Computed values

formula & space group & system & functional & remark & change in rigid work of separation per Co atom relative to the pure crystal [eV] & peak cohesive stress in unrelaxed cleavage, approximated by the stress at r2SCAN's peak-stress opening [GPa] & relative change in peak traction compared with the pure crystal, estimated at the r2SCAN peak opening [%] \\
\hline
MoSi₂ & I4/mmm & (001) cleavage through a layer of substitutional Co on Mo sites, C11b structure, 2.44 Co per nm² or 1 per 4 primitive cells of the plane, charge-neutral cell, cleaved between atomic planes 1.33 Å apart, Si-terminated on both sides & r2SCAN+rVV10 on r2SCAN geometries & not checked against measurements & -1.34 & 34.3 & -5.6 \\